DFT results

At the DFT-r2SCAN level, LiIrGe4 (space group I4/mcm) shows a theoretical band gap of 0.00 eV.